Computed values

Ga5Pt2 [R-3m, rhombohedral]
functional: r2SCAN
density of states within about 0.2 eV of the Fermi level: 0.315 states/eV per atom